SnHf2Se6, neutral hafnium on the tin site in a sheet, simulation box of 36 atoms; r2SCAN meta-GGA; ionization potential 6.14 eV
Sr4Mg5La (P4/mmm); PET-OMat-S (machine-learned potential); lowest optical phonon at the zone centre (negative if imaginary) 38.42 cm⁻¹
ScBr2I (C2/m, #12), zirconium replacing scandium, 1 out of 8; r2SCAN+D3(BJ); lattice constant a 6.703 Å; lattice constant b 12.14 Å; lattice constant c 6.772 Å; mean distance from the doped site to its 6 nearest neighbours 2.761 Å; change in volume per atom -0.020 %
ordered ScTe0.5S0.5 (P63/mmc, #194); MACE-MPA-0 (machine-learned potential); formation energy -1.57 eV/atom